{"formula": "reaction Pt(MeCp)(CH2)(CH3)2* → Pt(MeCp)(CH3)2* + CH2* on Si-terminated PtSi(011) (axes b < a < c)", "xc": "harmonic transition-state theory on r²SCAN+rVV10//rev-vdW-DF2", "remark": "the same calculation in rev-vdW-DF2 missed its lab check on barriers; the barrier may be far too high, as the path may not begin at the reactant's lowest pose", "log10 of the forward rate constant in s⁻¹ (200 °C)": -2.3, "log10 of the forward rate constant in s⁻¹ (300 °C)": 0.5, "log10 of the forward rate constant in s⁻¹ (400 °C)": 2.5, "log10 of the backward rate constant in s⁻¹ (300 °C, per site at unit coverages)": -1.3}